{"formula": "orthorhombic Ir₂Si (iridium silicide)", "sg": "Pnma, orthorhombic", "xc": "r2SCAN+SOC", "N(E) within ~0.4 eV of EF [states/eV per atom]": 0.460}
{"formula": "rhombohedral Bi₃La₈Te₄Se", "sg": "R3̄m, rhombohedral", "case": "neutral Se on the Te site (site 1 of 2), 32-atom cell, chemical potentials of the pure elements", "xc": "optB86b-vdW", "remark": "doubtful: it includes the strain energy of another functional's geometry", "defect formation energy [eV]": -0.31}
{"formula": "tetragonal W₂VGeSi₅", "sg": "I4mm, tetragonal", "case": "(110)-oriented surface, t_film = 4.5 Å", "xc": "r2SCAN+SOC", "remark": "doubtful: it includes the strain energy of another functional's geometry", "surface energy γ [J/m²]": 2.13}
{"formula": "CaMnCl4", "sg": "P2/m", "case": "sheet, 2 layers", "xc": "HSE06", "largest local magnetic moment (spin contribution) [μB]": 4.583}
{"formula": "monoclinic ordered Sb₂S₀.₅Te₂.₅", "sg": "Cm, monoclinic", "case": "2D sheet, 2L", "xc": "HLE17", "remark": "doubtful", "valence band maximum below the vacuum level [eV]": 5.75}
{"formula": "rhombohedral Zn₂Cr₃GaSe₈ (zinc chromium gallium selenide)", "sg": "R3̄m, rhombohedral", "case": "neutral Cr monovacancy, 28-atom cell, chemical potentials of the pure elements", "xc": "vdW-DF2", "remark": "not the ground state; doubtful: it includes the strain energy of another functional's geometry", "defect formation energy [eV]": 2.63}
{"formula": "CuZrI6", "sg": "C2", "xc": "HSE06+D3(BJ)", "computed largest energy gap near the Fermi level [eV]": 1.407, "computed E_LUMO − E_HOMO [eV]": 0.947, "largest local magnetic moment (spin contribution) [μB]": 0.399}
{"formula": "YBiO4", "sg": "P2/c", "case": "(001) surface, 5.4 Å film", "xc": "PBEsol", "computed bandgap energy [eV]": 1.43}
{"formula": "intermetallic Ti₂TaNb₈", "case": "slab cut parallel to the (001) plane, slab thickness of about 12 Å, indexed in the ordered cell, Nb atoms nearest the surface replaced with Sc", "xc": "PBEsol", "electron work function [eV]": 3.08}
{"formula": "V2GaC", "sg": "R3m", "case": "(11-20) surface, 5.8 Å film", "xc": "TM", "electron work function [eV]": 3.75}
{"formula": "orthorhombic intermetallic Fe₄Co₃PtNi₂", "sg": "Amm2, orthorhombic", "case": "(010)-oriented surface, t_film = 7.2 Å", "xc": "HISS", "N(E) within ~0.2 eV of EF [states/eV per atom]": 0.139, "spin polarization around the Fermi energy [%]": 38.87, "largest local magnetic moment (spin contribution) [μB]": 3.402}
{"formula": "Cs2RuCl6", "sg": "Fm-3m", "case": "(110) surface, 14.3 Å film", "xc": "HISS", "E_vac − E_CBM [eV]": 5.21}
{"formula": "tetragonal intermetallic VPd₃Cu₂", "sg": "P4/mmm, tetragonal", "xc": "PET-MAD-S 1.6 (machine-learned potential)", "cell volume per atom [A^3/atom]": 13.5}
{"formula": "tetragonal NaBiTi₂O₆ (sodium bismuth titanium oxide)", "sg": "P4mm, tetragonal", "case": "neutral Ti monovacancy, supercell of 40 atoms", "xc": "r²SCAN", "average displacement of first-nearest-neighbor atoms away from the defect site [angstrom]": -0.281}
{"formula": "tetragonal intermetallic Ir₅Rh₄", "sg": "I4/mmm, tetragonal", "case": "(001)-oriented surface, t_film = 5.7 Å", "xc": "PBEsol", "surface energy γ [J/m²]": 3.13}
{"formula": "tetragonal Ba₃Ti₂O₆ (barium titanium oxide)", "sg": "I4/mmm, tetragonal", "xc": "PBEsol+DMFT", "largest long-lived d-shell local moment in the paramagnetic state [μB]": 0.273, "instantaneous d-shell moment (maximum over sites) [μB]": 1.305}